DFT results

Task: estimate the HSE06 result for Ni4Pd3 (I4/mmm) (using the Ni4Ag3 cell parameters).
Answer: calculated band gap 0.00 eV